| Compound | Symmetry | Functional | Result |
|---|---|---|---|
| La2MnIr4Ga3 | P-4m2 | r²SCAN | electric field gradient (EFG) V_zz at lanthanum nuclei 0.32 ×10²¹ V/m² |
| Hg2BiLiS4 | I-42m | r2SCAN+rVV10 | electric field gradient (EFG) V_zz at mercury nuclei 0.48 ×10²¹ V/m²; Hg quadrupolar asymmetry parameter η_Q 0.00; Hg NQCC (absolute value) 4.51 MHz; max. NQR freq. (Hg) 2.26 MHz |
| NpY3Rb3S8 | R-3m | r2SCAN+rVV10 | electric field gradient (EFG) V_zz at rubidium nuclei -6.13 ×10²¹ V/m²; Rb quadrupolar asymmetry parameter η_Q 0.47; Rb NQCC (absolute value) 19.8 MHz; max. NQR freq. (Rb) 10.2 MHz; electric field gradient (EFG) V_zz at yttrium nuclei 2.46 ×10²¹ V/m²; Y quadrupolar asymmetry parameter η_Q 0.06 |
| CuIr2Gd2 | Immm | r²SCAN | electric field gradient (EFG) V_zz at iridium nuclei -34.3 ×10²¹ V/m²; Ir quadrupolar asymmetry parameter η_Q 0.85 |
| Mg8Pt2Ge | C2/m | r²SCAN | electric field gradient (EFG) V_zz at platinum nuclei -2.40 ×10²¹ V/m²; Pt quadrupolar asymmetry parameter η_Q 0.93 |
| Cu5IrZr6 | Cmmm | r²SCAN | electric field gradient (EFG) V_zz at iridium nuclei 1.94 ×10²¹ V/m²; Ir quadrupolar asymmetry parameter η_Q 0.00; Ir NQCC (absolute value) 38.4 MHz; max. NQR freq. (Ir) 19.2 MHz |
| IrSiS | P2_1/c | r²SCAN | electric field gradient (EFG) V_zz at iridium nuclei 15.8 ×10²¹ V/m²; Ir quadrupolar asymmetry parameter η_Q 0.29; Ir NQCC (absolute value) 312 MHz; max. NQR freq. (Ir) 158 MHz |
| Hg2SrLiF8 | P-1 | r²SCAN | electric field gradient (EFG) V_zz at mercury nuclei 14.9 ×10²¹ V/m²; Hg quadrupolar asymmetry parameter η_Q 0.74; Hg NQCC (absolute value) 139 MHz; max. NQR freq. (Hg) 75.7 MHz |
| GaAuS2 | Pc | r²SCAN | electric field gradient (EFG) V_zz at gold nuclei -45.2 ×10²¹ V/m²; Au quadrupolar asymmetry parameter η_Q 0.20; Au NQCC (absolute value) 598 MHz; max. NQR freq. (Au) 301 MHz |
| Ga7AuSr2 | P-4m2 | r²SCAN | electric field gradient (EFG) V_zz at gold nuclei -12.8 ×10²¹ V/m²; Au quadrupolar asymmetry parameter η_Q 0.00 |
| AuTaTi2C | P4/mmm | r²SCAN | electric field gradient (EFG) V_zz at gold nuclei 5.17 ×10²¹ V/m²; Au quadrupolar asymmetry parameter η_Q 0.00; Au NQCC (absolute value) 68.3 MHz; max. NQR freq. (Au) 34.2 MHz |
| IrMn5V6 | Immm | r²SCAN | electric field gradient (EFG) V_zz at iridium nuclei -1.87 ×10²¹ V/m²; Ir quadrupolar asymmetry parameter η_Q 0.95; Ir NQCC (absolute value) 36.9 MHz; max. NQR freq. (Ir) 21.0 MHz |
| AuIn | Pnma | r²SCAN | electric field gradient (EFG) V_zz at gold nuclei -7.88 ×10²¹ V/m²; Au quadrupolar asymmetry parameter η_Q 0.71; Au NQCC (absolute value) 104 MHz; max. NQR freq. (Au) 56.3 MHz |
| La2RuIrIn4 | Amm2 | r²SCAN | electric field gradient (EFG) V_zz at iridium nuclei 38.6 ×10²¹ V/m²; Ir quadrupolar asymmetry parameter η_Q 0.10 |
| AuK5Sb2 | R-3m | r2SCAN+rVV10 | electric field gradient (EFG) V_zz at gold nuclei -51.3 ×10²¹ V/m²; Au quadrupolar asymmetry parameter η_Q 0.00; Au NQCC (absolute value) 679 MHz; max. NQR freq. (Au) 339 MHz |
| Sn3HgTl2Br8 | R3m | r2SCAN+rVV10 | electric field gradient (EFG) V_zz at mercury nuclei -6.02 ×10²¹ V/m²; Hg quadrupolar asymmetry parameter η_Q 0.00; Hg NQCC (absolute value) 56.3 MHz; max. NQR freq. (Hg) 28.2 MHz |
| Ac2AuIrO8 | P-1 | r²SCAN | electric field gradient (EFG) V_zz at iridium nuclei 18.6 ×10²¹ V/m²; Ir quadrupolar asymmetry parameter η_Q 0.61; Ir NQCC (absolute value) 367 MHz; max. NQR freq. (Ir) 194 MHz |
| UHgCs2Cl6 | P2_1/m | r2SCAN+rVV10 | electric field gradient (EFG) V_zz at mercury nuclei -4.21 ×10²¹ V/m²; Hg quadrupolar asymmetry parameter η_Q 0.54; Hg NQCC (absolute value) 39.4 MHz; max. NQR freq. (Hg) 20.6 MHz |
| Pt2ZrScLa2 | Ibam | r²SCAN | electric field gradient (EFG) V_zz at lanthanum nuclei 2.07 ×10²¹ V/m²; La quadrupolar asymmetry parameter η_Q 0.11; La NQCC (absolute value) 10.3 MHz; max. NQR freq. (La) 2.20 MHz |
| Y6Au2C | P21/c | r²SCAN | electric field gradient (EFG) V_zz at gold nuclei 8.58 ×10²¹ V/m²; Au quadrupolar asymmetry parameter η_Q 0.42; Au NQCC (absolute value) 114 MHz; max. NQR freq. (Au) 58.4 MHz |
| Pt4Sc4Y5 | I4/m | r²SCAN | electric field gradient (EFG) V_zz at platinum nuclei 18.1 ×10²¹ V/m²; Pt quadrupolar asymmetry parameter η_Q 0.06 |
| Pd3Ag6Au2 | P-1 | r²SCAN | electric field gradient (EFG) V_zz at gold nuclei -2.84 ×10²¹ V/m²; Au quadrupolar asymmetry parameter η_Q 0.72; Au NQCC (absolute value) 37.6 MHz; max. NQR freq. (Au) 20.4 MHz |
| Ag14AuTe | Amm2 | r²SCAN | electric field gradient (EFG) V_zz at gold nuclei -7.87 ×10²¹ V/m²; Au quadrupolar asymmetry parameter η_Q 0.51; Au NQCC (absolute value) 104 MHz; max. NQR freq. (Au) 54.3 MHz |
| Ga5PtRh4 | P4/mmm | r²SCAN | electric field gradient (EFG) V_zz at platinum nuclei 4.29 ×10²¹ V/m²; Pt quadrupolar asymmetry parameter η_Q 0.00 |
| Os2Y2Ge2B | C2/m | r²SCAN | electric field gradient (EFG) V_zz at osmium nuclei -9.05 ×10²¹ V/m²; Os quadrupolar asymmetry parameter η_Q 0.86; Os NQCC (absolute value) 188 MHz; max. NQR freq. (Os) 105 MHz |
| In2ZnPtBa | P4/nmm | r²SCAN | electric field gradient (EFG) V_zz at platinum nuclei -7.88 ×10²¹ V/m²; Pt quadrupolar asymmetry parameter η_Q 0.00 |
| CuPt2Nb | I4/mmm | r²SCAN | electric field gradient (EFG) V_zz at platinum nuclei -4.58 ×10²¹ V/m²; Pt quadrupolar asymmetry parameter η_Q 0.00 |
| IrZn2Al | I4/mmm | r²SCAN | electric field gradient (EFG) V_zz at iridium nuclei -16.0 ×10²¹ V/m²; Ir quadrupolar asymmetry parameter η_Q 0.00; Ir NQCC (absolute value) 315 MHz; max. NQR freq. (Ir) 157 MHz |
| In2Ba6P | P2_1/c | r²SCAN | electric field gradient (EFG) V_zz at indium nuclei 8.70 ×10²¹ V/m²; In quadrupolar asymmetry parameter η_Q 0.47; In NQCC (absolute value) 162 MHz; max. NQR freq. (In) 26.6 MHz; electric field gradient (EFG) V_zz at phosphorus nuclei -0.89 ×10²¹ V/m²; P quadrupolar asymmetry parameter η_Q 0.40 |
| AuPd2Mg3Y3 | P-62m | r²SCAN | electric field gradient (EFG) V_zz at gold nuclei 6.81 ×10²¹ V/m²; Au quadrupolar asymmetry parameter η_Q 0.00 |
| YAuIn | P63/mmc | r²SCAN | electric field gradient (EFG) V_zz at gold nuclei -6.72 ×10²¹ V/m²; Au quadrupolar asymmetry parameter η_Q 0.00; Au NQCC (absolute value) 88.9 MHz; max. NQR freq. (Au) 44.4 MHz |
| Ir2Ca3Si3 | Pnma | r²SCAN | electric field gradient (EFG) V_zz at iridium nuclei 10.4 ×10²¹ V/m²; Ir quadrupolar asymmetry parameter η_Q 0.82; Ir NQCC (absolute value) 205 MHz; max. NQR freq. (Ir) 114 MHz |